First-principles data

* MnPt<sub>2</sub>Ni<sub>5</sub> (Cmmm, orthorhombic): MACE-MPA-0 (machine-learned potential) formation energy -0.14 eV per atom
* TaNb3C4 (Pm-3m): DFT-r2SCAN formation energy -0.71 eV per atom